Relaxed structures from a DFT study of interstitial N at the Si core of the basal 30° Shockley partial in SiC (P63mc)

They can include metastable forms and reference structures, such as a clean host or a free molecule. Learned potentials proposed many of the starting structures, and made any amorphous part.

The host after the guest has left (448 C and 448 Si atoms), relaxed in r2SCAN:
896
Lattice="19.1785 -20.1684 -0.681 18.2296 20.1684 0.7312 0 0 12.3107" pbc="T T T"
C 20.693 -0.313 0.034
Si 17.155 0.311 0.045
C 15.404 -0.331 0.097
Si 11.872 0.263 0.05
C 17.261 -17.958 0.173
Si 20.829 -17.334 0.187
C 20.882 -15.443 0.243
Si 19.108 -14.81 0.25
Si 19.109 -4.729 0.242
C 19.054 -2.835 0.173
C 24.431 -2.805 0.222
Si 15.499 -2.22 0.201
Si 20.816 -2.201 0.156
C 15.545 -15.437 0.266
C 13.801 -12.906 0.348
C 19.138 -12.914 0.285
C 24.5 -12.929 0.316
Si 15.581 -12.29 0.314
Si 20.923 -12.29 0.291
C 15.592 -10.405 0.321
C 20.931 -10.398 0.308
Si 17.369 -9.772 0.303
Si 22.713 -9.765 0.333
C 17.365 -7.878 0.291
C 22.707 -7.864 0.336
Si 15.585 -7.261 0.301
Si 20.921 -7.244 0.298
C 15.567 -5.376 0.278
C 20.9 -5.354 0.262
Si 13.786 -4.757 0.314
Si 24.475 -4.702 0.307
C 13.748 -2.864 0.28
Si 10.252 -2.319 0.338
Si 26.206 -2.142 0.25
C 10.258 -10.392 0.417
C 26.288 -10.409 0.395
Si 12.037 -9.776 0.368
C 12.035 -7.893 0.354
Si 10.254 -7.287 0.414
Si 26.285 -7.221 0.412
C 10.251 -5.414 0.42
C 26.28 -5.312 0.392
Si 28.071 -9.775 0.458
C 28.068 -7.863 0.486
Si 8.48 -4.785 0.493
Si 29.896 -4.706 0.548
C 8.488 -2.907 0.534
C 31.674 -5.354 0.596
C 29.939 -2.808 0.599
Si 4.996 -2.222 0.647
Si 8.666 0.246 0.592
C 3.217 -2.844 0.661
Si 31.751 -2.195 0.678
C 5.069 -0.328 0.745
C 31.874 -0.3 0.806
Si 3.319 0.312 0.771
Si 35.412 0.32 0.818
Si 30.135 0.34 0.861
C 3.42 2.202 0.868
Si 7.048 2.785 0.937
Si 33.729 2.843 0.935
C 8.846 2.113 0.99
C 30.193 2.24 0.987
C 7.088 4.683 0.996
Si 5.3 5.336 0.963
Si 32.01 5.372 1.045
Si 7.111 7.856 1.046
Si 28.472 2.967 1.1
C 28.485 4.825 1.135
Si 10.698 5.293 1.125
C 10.69 7.208 1.128
Si 26.71 5.435 1.216
C 26.708 7.307 1.217
Si 12.472 7.849 1.209
Si 28.487 7.904 1.155
C 12.465 9.749 1.219
Si 24.926 10.401 1.221
C 24.928 12.282 1.218
Si 12.473 12.919 1.249
C 24.991 2.26 1.292
C 12.497 4.681 1.261
C 23.178 4.761 1.317
Si 16.076 5.349 1.33
Si 21.4 5.378 1.342
C 16.051 7.245 1.285
C 21.381 7.27 1.308
Si 17.826 7.877 1.304
Si 23.151 7.903 1.279
C 17.817 9.766 1.291
C 23.148 9.781 1.26
Si 14.248 10.387 1.263
Si 19.595 10.402 1.29
C 14.253 12.288 1.281
C 19.602 12.295 1.296
Si 17.826 12.916 1.306
Si 23.158 12.91 1.266
C 17.851 14.805 1.335
C 23.173 14.793 1.297
Si 16.079 15.438 1.334
Si 21.408 15.432 1.333
Si 25.057 0.353 1.414
C 14.343 2.188 1.428
C 19.705 2.218 1.437
Si 12.525 2.783 1.357
Si 17.918 2.838 1.434
Si 23.219 2.874 1.367
C 17.864 4.727 1.361
C 16.129 17.333 1.39
Si 17.918 17.964 1.409
C 23.334 -0.292 1.547
C 17.995 19.859 1.483
C 18.073 -0.321 1.597
Si 14.458 0.297 1.608
Si 19.821 0.324 1.563
C 19.924 -17.96 1.71
Si 18.158 -17.331 1.724
C 16.403 -2.846 1.742
C 21.736 -2.82 1.717
Si 18.162 -2.209 1.704
Si 23.504 -2.177 1.72
C 12.668 -0.353 1.699
C 18.209 -15.441 1.782
Si 16.439 -14.807 1.808
Si 21.789 -14.816 1.793
C 16.467 -12.914 1.844
C 21.817 -12.916 1.827
Si 18.249 -12.29 1.829
C 18.26 -10.401 1.84
Si 20.039 -9.766 1.844
C 14.697 -7.881 1.848
C 20.034 -7.869 1.839
Si 18.251 -7.251 1.826
C 18.232 -5.362 1.794
C 23.586 -5.334 1.847
Si 16.447 -4.739 1.801
Si 21.788 -4.715 1.795
Si 12.833 -2.236 1.811
Si 12.921 -12.277 1.9
Si 23.605 -12.294 1.854
C 12.927 -10.399 1.899
C 23.609 -10.396 1.878
Si 14.702 -9.772 1.863
Si 25.394 -9.762 1.925
C 25.39 -7.849 1.941
Si 12.915 -7.267 1.882
Si 23.601 -7.229 1.88
C 12.897 -5.38 1.869
Si 11.116 -4.759 1.943
Si 27.196 -4.661 1.931
C 27.215 -2.734 1.857
Si 9.365 -9.776 1.967
C 9.363 -7.9 1.958
Si 7.59 -7.276 2.018
Si 28.967 -7.23 2.04
C 7.598 -5.401 2.042
C 11.071 -2.833 1.952
C 28.978 -5.326 2.058
Si 5.838 -4.75 2.102
Si 7.665 -2.26 2.116
Si 29.054 -2.166 2.137
Si 32.58 -4.725 2.157
C 5.875 -2.856 2.16
C 32.629 -2.828 2.216
Si 2.344 -2.208 2.211
C 7.824 -0.368 2.195
Si 34.428 -2.202 2.256
C 2.413 -0.314 2.288
C 34.517 -0.307 2.346
Si 0.659 0.318 2.307
Si 6.022 0.286 2.275
Si 27.644 0.55 2.283
C 29.28 -0.297 2.402
Si 32.76 0.328 2.371
C 6.122 2.173 2.443
Si 4.34 2.818 2.426
C 32.838 2.218 2.469
Si 31.086 2.864 2.53
C 4.391 4.712 2.485
Si 9.78 2.725 2.621
C 9.79 4.643 2.627
C 31.12 4.751 2.589
Si 8 5.306 2.561
C 8.007 7.218 2.589
C 27.612 2.372 2.668
Si 29.366 5.419 2.668
C 29.373 7.295 2.687
Si 9.792 7.846 2.657
C 9.787 9.751 2.686
Si 11.57 10.388 2.749
Si 25.853 2.963 2.775
C 25.829 4.823 2.769
Si 13.395 5.327 2.802
Si 24.05 5.412 2.835
C 13.375 7.229 2.763
C 24.04 7.293 2.814
Si 15.153 7.865 2.812
Si 20.49 7.89 2.844
Si 25.816 7.908 2.767
C 15.143 9.758 2.808
C 20.484 9.775 2.827
C 25.815 9.78 2.751
Si 16.924 10.395 2.828
Si 22.26 10.406 2.805
C 11.57 12.296 2.774
C 16.931 12.291 2.84
C 22.266 12.293 2.807
Si 15.152 12.914 2.829
Si 20.494 12.917 2.836
C 26.052 -0.265 2.85
C 11.607 2.133 2.899
C 22.358 2.241 2.93
C 15.191 4.712 2.871
C 20.525 4.741 2.894
Si 18.743 5.363 2.891
C 18.719 7.257 2.85
C 15.177 14.807 2.859
C 20.515 14.803 2.866
Si 18.747 15.437 2.883
C 18.791 17.331 2.939
C 17.039 2.206 2.983
Si 15.241 2.823 2.955
Si 20.577 2.852 2.957
C 15.412 -0.334 3.142
C 20.745 -0.303 3.131
Si 17.159 0.312 3.104
Si 22.503 0.353 3.088
Si 20.844 -2.191 3.243
C 17.261 -17.959 3.253
Si 20.83 -17.334 3.263
C 15.546 -15.437 3.345
C 20.883 -15.443 3.32
Si 19.109 -14.81 3.327
C 20.908 -5.344 3.345
Si 19.116 -4.723 3.323
C 13.749 -2.868 3.337
C 19.072 -2.827 3.258
C 24.461 -2.78 3.289
Si 15.499 -2.222 3.267
Si 26.234 -2.102 3.302
Si 11.795 0.253 3.299
C 13.802 -12.906 3.428
C 19.139 -12.914 3.363
C 24.498 -12.925 3.394
Si 15.582 -12.29 3.391
Si 20.924 -12.289 3.368
C 15.592 -10.405 3.396
C 20.933 -10.396 3.385
Si 12.037 -9.777 3.445
Si 17.369 -9.772 3.38
Si 22.715 -9.76 3.412
C 12.034 -7.894 3.431
C 17.364 -7.878 3.367
C 22.711 -7.856 3.416
Si 15.585 -7.261 3.379
Si 20.924 -7.237 3.378
C 15.568 -5.376 3.352
Si 13.787 -4.759 3.387
Si 24.488 -4.68 3.381
C 10.257 -10.392 3.498
C 26.288 -10.406 3.471
Si 28.071 -9.771 3.535
Si 10.254 -7.288 3.482
Si 26.29 -7.207 3.489
C 10.25 -5.417 3.491
C 26.29 -5.289 3.468
C 28.068 -7.857 3.562
Si 8.477 -4.791 3.582
Si 29.892 -4.703 3.628
C 8.476 -2.918 3.645
Si 10.231 -2.317 3.598
C 31.671 -5.353 3.674
C 3.218 -2.843 3.733
C 29.934 -2.809 3.684
Si 4.998 -2.222 3.716
Si 31.745 -2.19 3.761
C 5.079 -0.327 3.789
Si 3.324 0.311 3.829
Si 8.594 0.261 3.841
C 31.864 -0.296 3.898
Si 35.412 0.32 3.902
Si 30.115 0.355 3.941
C 3.423 2.201 3.943
Si 7.034 2.801 4.022
Si 33.731 2.843 4.016
Si 5.297 5.342 4.042
C 8.811 2.136 4.086
C 30.201 2.245 4.068
C 7.08 4.693 4.075
Si 32.011 5.372 4.126
Si 7.111 7.858 4.123
C 10.219 -0.508 4.161
Si 28.472 2.941 4.192
C 28.48 4.809 4.219
Si 10.699 5.294 4.199
C 10.69 7.208 4.204
Si 28.485 7.903 4.239
Si 25.293 0.523 4.347
C 24.989 2.362 4.321
C 12.503 4.686 4.332
Si 26.706 5.421 4.304
C 26.705 7.299 4.3
Si 12.472 7.85 4.286
C 12.464 9.751 4.297
C 23.148 9.782 4.339
Si 14.248 10.388 4.34
Si 24.926 10.402 4.299
C 24.929 12.283 4.296
Si 12.471 12.921 4.327
Si 23.158 12.911 4.342
Si 12.538 2.794 4.429
Si 23.217 2.901 4.431
C 17.864 4.726 4.439
C 23.172 4.78 4.393
Si 16.075 5.348 4.408
Si 21.397 5.387 4.418
C 16.051 7.245 4.363
C 21.378 7.275 4.385
Si 17.826 7.877 4.382
Si 23.15 7.903 4.357
C 17.816 9.766 4.369
Si 19.595 10.402 4.368
C 14.252 12.289 4.359
C 19.602 12.295 4.375
Si 17.826 12.916 4.384
C 17.85 14.805 4.414
C 23.173 14.793 4.37
Si 16.078 15.438 4.412
Si 21.409 15.432 4.408
C 14.358 2.19 4.499
C 19.707 2.219 4.513
Si 17.918 2.837 4.511
C 16.127 17.333 4.469
Si 17.917 17.963 4.488
Si 19.822 0.326 4.637
C 17.994 19.858 4.566
C 18.061 -0.316 4.67
C 23.526 -0.247 4.651
Si 14.541 0.297 4.67
C 19.927 -17.961 4.788
Si 18.16 -17.331 4.803
C 16.395 -2.841 4.819
C 21.789 -2.793 4.801
Si 18.158 -2.205 4.778
Si 23.586 -2.14 4.813
C 12.851 -0.368 4.755
C 18.211 -15.441 4.86
Si 16.441 -14.808 4.886
Si 21.786 -14.812 4.871
C 16.468 -12.914 4.922
C 21.816 -12.914 4.905
Si 18.249 -12.29 4.907
Si 23.605 -12.294 4.931
C 18.259 -10.401 4.917
Si 14.706 -9.779 4.941
Si 20.039 -9.766 4.921
C 14.706 -7.895 4.926
C 20.033 -7.868 4.914
Si 18.249 -7.25 4.902
C 12.931 -5.42 4.946
C 18.23 -5.36 4.87
C 23.604 -5.314 4.928
Si 16.443 -4.736 4.878
Si 21.808 -4.697 4.875
Si 12.878 -2.262 4.885
Si 12.919 -12.28 4.979
C 12.927 -10.401 4.977
C 23.611 -10.396 4.955
Si 9.365 -9.772 5.046
Si 25.395 -9.76 5.001
C 9.365 -7.892 5.037
C 25.393 -7.846 5.015
Si 12.931 -7.288 4.96
Si 23.607 -7.219 4.959
Si 11.156 -4.839 5.018
Si 27.184 -4.633 5.022
C 11.171 -3.009 5.021
C 27.187 -2.667 4.977
Si 7.588 -7.278 5.097
Si 28.962 -7.224 5.119
C 7.59 -5.405 5.123
C 28.968 -5.314 5.136
Si 5.828 -4.756 5.18
Si 32.578 -4.725 5.234
C 5.843 -2.87 5.24
Si 7.602 -2.252 5.197
Si 29.022 -2.133 5.2
C 32.627 -2.829 5.295
Si 2.351 -2.209 5.288
Si 34.425 -2.203 5.334
C 7.613 -0.359 5.295
C 2.432 -0.313 5.364
C 34.512 -0.308 5.427
C 29.113 -0.24 5.393
Si 0.667 0.317 5.385
Si 5.926 0.302 5.366
Si 32.754 0.328 5.448
Si 27.353 0.524 5.527
C 6.098 2.187 5.523
C 32.838 2.217 5.549
Si 4.33 2.83 5.506
Si 31.086 2.86 5.608
C 4.385 4.719 5.563
Si 8.001 5.308 5.637
C 27.579 2.359 5.737
Si 9.799 2.738 5.688
C 9.796 4.65 5.704
C 31.119 4.747 5.669
Si 29.361 5.406 5.749
C 8.008 7.219 5.666
Si 9.793 7.845 5.734
C 13.374 7.226 5.841
C 29.371 7.286 5.768
Si 25.815 7.905 5.847
C 9.787 9.751 5.762
C 25.815 9.78 5.83
Si 11.568 10.391 5.826
C 10.245 -0.516 5.901
Si 25.827 2.938 5.878
C 25.812 4.806 5.868
Si 13.393 5.323 5.883
Si 24.043 5.41 5.918
C 18.719 7.258 5.928
C 24.038 7.292 5.894
Si 15.153 7.864 5.89
Si 20.49 7.89 5.923
C 15.143 9.758 5.885
C 20.484 9.775 5.905
Si 16.924 10.394 5.906
Si 22.261 10.406 5.884
C 11.567 12.3 5.852
C 16.93 12.291 5.918
C 22.267 12.294 5.885
Si 15.151 12.914 5.907
Si 20.494 12.917 5.914
C 15.176 14.806 5.936
C 20.516 14.804 5.944
C 11.638 2.152 5.958
C 22.368 2.244 6
Si 15.237 2.822 6.035
Si 20.583 2.852 6.032
C 15.189 4.712 5.951
C 20.527 4.741 5.97
Si 18.745 5.363 5.969
Si 18.748 15.437 5.961
C 18.794 17.332 6.017
Si 22.524 0.356 6.137
C 17.038 2.207 6.063
C 15.403 -0.33 6.249
C 20.756 -0.299 6.181
Si 11.87 0.263 6.205
Si 17.155 0.312 6.196
C 17.261 -17.959 6.331
Si 20.83 -17.333 6.342
C 19.074 -2.826 6.326
Si 20.847 -2.188 6.309
C 15.546 -15.438 6.423
C 20.883 -15.443 6.398
Si 19.109 -14.81 6.405
C 19.139 -12.914 6.44
Si 20.924 -12.289 6.445
C 17.364 -7.879 6.445
Si 20.924 -7.238 6.45
C 15.567 -5.376 6.432
C 20.909 -5.345 6.412
Si 19.117 -4.723 6.395
C 13.748 -2.863 6.434
C 24.523 -2.737 6.404
Si 15.499 -2.219 6.355
C 13.803 -12.908 6.506
C 24.5 -12.928 6.471
Si 15.582 -12.29 6.47
C 15.592 -10.405 6.476
C 20.933 -10.397 6.462
C 26.288 -10.407 6.547
Si 12.035 -9.778 6.525
Si 17.369 -9.772 6.457
Si 22.715 -9.761 6.486
C 12.034 -7.895 6.51
C 22.71 -7.858 6.486
Si 15.584 -7.261 6.456
Si 13.786 -4.757 6.469
Si 24.51 -4.666 6.469
Si 10.251 -2.319 6.493
C 10.256 -10.395 6.575
Si 28.072 -9.773 6.612
C 28.07 -7.862 6.641
Si 10.254 -7.287 6.569
Si 26.29 -7.214 6.565
C 10.251 -5.415 6.576
C 26.297 -5.303 6.552
Si 8.48 -4.785 6.649
Si 26.366 -2.123 6.593
Si 29.888 -4.701 6.701
C 8.487 -2.907 6.69
Si 8.666 0.246 6.747
C 31.668 -5.351 6.751
C 3.217 -2.844 6.816
C 29.922 -2.798 6.75
Si 4.996 -2.222 6.803
Si 31.734 -2.192 6.833
C 5.07 -0.328 6.901
Si 3.32 0.312 6.927
C 26.62 -0.282 6.951
C 31.818 -0.296 6.953
Si 35.408 0.319 6.977
Si 30.054 0.351 6.985
C 3.42 2.202 7.024
C 8.846 2.113 7.145
C 30.187 2.235 7.142
Si 7.048 2.785 7.092
Si 33.73 2.842 7.094
Si 5.301 5.336 7.118
C 7.088 4.683 7.151
Si 32.011 5.37 7.204
Si 7.111 7.857 7.2
Si 28.456 2.913 7.26
C 28.471 4.787 7.299
Si 10.698 5.294 7.279
C 10.69 7.208 7.282
Si 28.483 7.899 7.317
C 12.497 4.681 7.416
Si 26.702 5.411 7.386
C 16.051 7.245 7.44
C 26.705 7.292 7.379
Si 12.472 7.85 7.363
Si 23.151 7.9 7.437
C 12.465 9.75 7.373
C 17.816 9.766 7.447
C 23.147 9.779 7.418
Si 14.248 10.388 7.417
Si 19.594 10.402 7.446
Si 24.925 10.4 7.377
C 14.252 12.29 7.436
C 24.928 12.281 7.374
Si 12.471 12.921 7.405
Si 23.158 12.91 7.422
C 24.972 2.244 7.455
Si 12.525 2.784 7.512
Si 23.213 2.873 7.527
C 17.865 4.727 7.516
C 23.175 4.759 7.474
Si 16.077 5.349 7.485
Si 21.399 5.378 7.498
C 21.38 7.269 7.463
Si 17.826 7.877 7.46
C 19.602 12.295 7.452
Si 17.826 12.916 7.461
C 17.85 14.805 7.49
C 23.173 14.793 7.453
Si 16.077 15.438 7.489
Si 21.409 15.432 7.488
C 16.126 17.333 7.546
C 14.342 2.188 7.582
C 19.71 2.219 7.586
Si 17.92 2.838 7.586
Si 17.916 17.963 7.565
C 17.993 19.859 7.641
C 18.075 -0.319 7.737
C 23.375 -0.299 7.722
Si 19.827 0.325 7.699
Si 14.457 0.297 7.761
Si 25.096 0.357 7.77
C 19.924 -17.96 7.866
Si 18.159 -17.33 7.88
C 18.21 -15.441 7.937
Si 21.789 -14.816 7.948
C 18.233 -5.363 7.943
Si 21.794 -4.714 7.948
C 16.404 -2.845 7.893
C 21.75 -2.819 7.872
Si 18.163 -2.208 7.85
Si 23.525 -2.182 7.889
C 12.667 -0.353 7.853
Si 16.441 -14.808 7.963
C 16.469 -12.915 7.999
C 21.817 -12.917 7.982
Si 18.25 -12.29 7.984
Si 23.605 -12.295 8.008
C 18.26 -10.402 7.995
C 23.609 -10.398 8.031
Si 14.701 -9.774 8.018
Si 20.039 -9.767 7.997
C 14.695 -7.883 8.003
C 20.034 -7.869 7.988
Si 12.914 -7.268 8.037
Si 18.251 -7.251 7.977
Si 23.604 -7.228 8.029
C 12.897 -5.381 8.023
C 23.594 -5.328 7.993
Si 16.448 -4.739 7.953
Si 12.832 -2.235 7.965
Si 12.919 -12.282 8.055
C 12.925 -10.403 8.054
Si 9.363 -9.777 8.123
Si 25.394 -9.765 8.078
C 9.362 -7.9 8.113
C 25.391 -7.854 8.091
Si 11.116 -4.759 8.098
Si 27.204 -4.708 8.126
C 11.07 -2.833 8.106
C 27.239 -2.828 8.12
Si 7.589 -7.276 8.173
Si 28.974 -7.241 8.198
C 7.598 -5.401 8.198
C 28.99 -5.344 8.219
Si 5.838 -4.75 8.257
Si 32.577 -4.724 8.311
C 5.875 -2.856 8.316
Si 7.665 -2.26 8.271
Si 29.048 -2.192 8.312
C 32.622 -2.826 8.37
Si 2.344 -2.208 8.366
Si 34.421 -2.203 8.409
C 7.825 -0.368 8.35
C 2.413 -0.314 8.443
Si 6.023 0.286 8.43
C 29.192 -0.303 8.532
C 34.496 -0.307 8.498
Si 0.659 0.318 8.461
Si 32.728 0.326 8.52
Si 27.477 0.351 8.527
C 6.122 2.173 8.598
C 32.83 2.215 8.624
Si 4.34 2.818 8.581
C 4.391 4.712 8.64
Si 31.077 2.853 8.683
C 31.116 4.742 8.744
Si 7.999 5.306 8.716
C 8.007 7.218 8.743
C 27.571 2.238 8.785
Si 9.781 2.724 8.776
C 9.791 4.643 8.782
Si 29.357 5.398 8.821
C 29.371 7.281 8.842
Si 9.792 7.845 8.811
C 9.788 9.749 8.84
C 25.82 4.773 8.942
C 13.375 7.228 8.918
Si 25.815 7.901 8.923
C 25.814 9.776 8.907
Si 11.572 10.385 8.904
C 11.575 12.289 8.931
Si 25.833 2.892 8.963
C 15.191 4.712 9.025
C 20.523 4.739 9.05
Si 13.395 5.327 8.957
Si 18.743 5.363 9.047
Si 24.049 5.394 8.996
C 18.719 7.257 9.006
C 24.041 7.281 8.972
Si 15.153 7.865 8.967
Si 20.49 7.888 9
C 15.143 9.758 8.962
C 20.484 9.773 8.983
Si 16.924 10.395 8.983
Si 22.26 10.405 8.961
C 16.93 12.291 8.995
C 22.266 12.293 8.963
Si 15.151 12.914 8.984
Si 20.494 12.916 8.991
C 15.175 14.807 9.013
C 20.515 14.803 9.022
Si 18.747 15.436 9.038
C 11.608 2.133 9.054
C 17.04 2.206 9.135
C 22.349 2.232 9.09
Si 15.241 2.822 9.109
Si 20.573 2.85 9.113
C 18.791 17.33 9.093
Si 22.449 0.338 9.234
C 15.411 -0.335 9.292
C 20.706 -0.311 9.265
Si 17.158 0.31 9.251
C 17.259 -17.958 9.406
Si 20.831 -17.334 9.418
C 19.058 -2.834 9.406
Si 15.499 -2.223 9.419
Si 20.824 -2.2 9.388
C 25.98 -0.294 9.382
C 15.546 -15.438 9.498
C 20.884 -15.443 9.475
Si 19.109 -14.81 9.482
C 19.139 -12.914 9.518
C 24.497 -12.926 9.549
Si 15.582 -12.291 9.546
Si 20.923 -12.29 9.523
C 20.932 -10.398 9.539
Si 17.369 -9.772 9.534
C 17.365 -7.879 9.521
Si 15.585 -7.262 9.533
Si 20.922 -7.244 9.528
C 15.568 -5.377 9.505
C 20.903 -5.354 9.491
Si 13.787 -4.759 9.541
Si 19.111 -4.729 9.474
Si 24.478 -4.708 9.544
C 13.748 -2.868 9.49
C 24.44 -2.814 9.469
Si 26.221 -2.163 9.545
Si 11.796 0.253 9.454
C 13.803 -12.909 9.581
C 15.592 -10.406 9.551
C 26.287 -10.409 9.626
Si 12.036 -9.778 9.6
Si 22.714 -9.764 9.564
C 12.034 -7.895 9.587
C 22.709 -7.862 9.563
Si 10.254 -7.288 9.637
Si 26.284 -7.233 9.649
C 10.25 -5.417 9.646
C 26.278 -5.336 9.636
C 10.255 -10.394 9.651
Si 28.072 -9.777 9.691
C 28.07 -7.868 9.719
Si 8.478 -4.791 9.738
C 31.674 -5.356 9.831
Si 29.896 -4.712 9.789
C 8.476 -2.917 9.8
Si 10.232 -2.317 9.754
C 3.218 -2.844 9.888
C 29.94 -2.812 9.854
Si 4.998 -2.222 9.872
Si 31.743 -2.194 9.921
C 5.079 -0.327 9.944
Si 3.324 0.311 9.984
Si 8.594 0.261 9.996
Si 35.407 0.32 10.05
C 31.829 -0.299 10.051
Si 30.067 0.346 10.098
C 3.423 2.201 10.098
C 8.811 2.136 10.241
C 30.185 2.229 10.22
Si 7.034 2.8 10.177
Si 33.728 2.842 10.168
C 7.08 4.693 10.231
Si 5.297 5.341 10.197
C 10.22 -0.508 10.316
Si 28.442 2.876 10.317
Si 32.011 5.369 10.277
Si 7.11 7.856 10.277
C 28.468 4.766 10.36
Si 10.699 5.293 10.354
C 10.69 7.207 10.359
Si 12.473 7.848 10.441
Si 28.483 7.9 10.389
C 24.974 2.257 10.546
C 12.503 4.685 10.487
Si 26.704 5.406 10.455
C 16.05 7.244 10.518
C 21.381 7.269 10.54
C 26.706 7.288 10.452
Si 17.825 7.877 10.538
Si 23.151 7.899 10.512
C 12.465 9.748 10.452
C 17.816 9.766 10.524
C 23.148 9.779 10.493
Si 14.248 10.387 10.496
Si 19.594 10.401 10.523
Si 24.925 10.401 10.453
C 14.254 12.288 10.515
C 19.602 12.294 10.53
C 24.928 12.283 10.45
Si 12.474 12.917 10.483
Si 17.826 12.916 10.539
Si 23.158 12.911 10.497
C 23.173 14.793 10.526
Si 12.539 2.793 10.584
Si 23.211 2.871 10.606
C 17.862 4.725 10.595
C 23.174 4.758 10.552
Si 16.074 5.347 10.564
Si 21.399 5.378 10.575
C 17.85 14.805 10.568
Si 16.078 15.437 10.566
Si 21.409 15.432 10.563
C 16.127 17.333 10.621
Si 17.916 17.963 10.641
C 14.36 2.189 10.654
C 19.701 2.216 10.669
Si 17.914 2.836 10.666
C 17.991 19.859 10.717
C 18.044 -0.321 10.821
C 23.328 -0.295 10.794
Si 14.544 0.296 10.824
Si 19.797 0.32 10.785
Si 25.062 0.364 10.769
C 19.927 -17.961 10.942
Si 18.149 -2.21 10.931
C 12.853 -0.368 10.91
Si 18.16 -17.331 10.956
C 18.21 -15.441 11.014
Si 16.44 -14.808 11.04
Si 21.785 -14.813 11.026
C 18.227 -5.364 11.023
Si 16.441 -4.738 11.032
Si 21.785 -4.72 11.028
C 16.388 -2.844 10.973
C 21.73 -2.825 10.951
Si 12.879 -2.263 11.04
Si 23.497 -2.182 10.957
C 16.467 -12.914 11.077
C 21.814 -12.915 11.061
Si 12.919 -12.281 11.13
Si 18.249 -12.291 11.062
Si 23.603 -12.297 11.087
C 12.927 -10.401 11.131
C 18.259 -10.402 11.073
C 23.608 -10.4 11.11
Si 14.706 -9.779 11.096
Si 20.038 -9.768 11.076
C 14.707 -7.895 11.081
C 20.033 -7.871 11.068
Si 12.932 -7.288 11.115
Si 18.249 -7.253 11.056
Si 23.599 -7.238 11.112
C 12.931 -5.42 11.101
C 23.582 -5.345 11.079
C 27.195 -2.759 11.119
Si 9.366 -9.772 11.199
Si 25.392 -9.769 11.159
C 9.366 -7.892 11.191
C 25.387 -7.862 11.175
Si 11.157 -4.839 11.173
Si 27.188 -4.68 11.175
C 11.171 -3.009 11.176
Si 7.588 -7.278 11.252
Si 28.967 -7.236 11.275
C 7.59 -5.405 11.278
C 28.976 -5.334 11.295
Si 5.828 -4.756 11.336
Si 32.583 -4.727 11.389
C 5.843 -2.869 11.395
C 32.635 -2.831 11.448
Si 7.602 -2.252 11.353
Si 2.351 -2.209 11.443
Si 29.018 -2.162 11.38
Si 34.429 -2.203 11.487
C 7.614 -0.359 11.45
C 2.431 -0.313 11.518
Si 0.667 0.317 11.537
Si 5.926 0.302 11.521
C 29.147 -0.27 11.623
C 34.513 -0.307 11.574
Si 32.756 0.328 11.593
C 6.098 2.187 11.678
C 32.835 2.217 11.699
Si 4.33 2.83 11.661
C 4.385 4.719 11.719
Si 9.8 2.737 11.844
Si 31.081 2.858 11.757
C 31.118 4.745 11.818
Si 8.001 5.307 11.793
C 8.007 7.218 11.822
C 27.575 2.366 11.891
C 9.796 4.65 11.859
Si 29.361 5.402 11.884
C 29.372 7.284 11.911
Si 9.793 7.843 11.89
C 9.788 9.748 11.919
Si 25.826 2.936 12.035
C 25.817 4.803 12.018
Si 13.393 5.323 12.039
C 13.373 7.225 11.997
C 24.039 7.289 12.049
Si 15.152 7.863 12.046
Si 25.816 7.907 11.997
C 15.143 9.757 12.04
C 25.815 9.781 11.982
Si 11.57 10.386 11.982
Si 22.261 10.406 12.037
C 11.571 12.293 12.008
C 22.267 12.294 12.04
C 10.246 -0.516 12.057
C 11.639 2.152 12.114
C 15.189 4.711 12.107
C 20.523 4.74 12.127
Si 18.743 5.363 12.124
Si 24.046 5.406 12.071
C 18.719 7.257 12.083
Si 20.491 7.888 12.077
C 20.484 9.774 12.06
Si 16.924 10.394 12.061
C 16.931 12.29 12.073
Si 15.153 12.913 12.062
Si 20.494 12.917 12.069
C 15.179 14.805 12.092
C 20.516 14.804 12.099
Si 18.748 15.437 12.116
C 25.937 -0.296 12.245
C 17.037 2.205 12.22
C 22.347 2.233 12.169
Si 15.237 2.821 12.191
Si 20.572 2.851 12.191
C 18.794 17.332 12.171
Si 22.43 0.338 12.302
Si 27.577 0.549 12.253
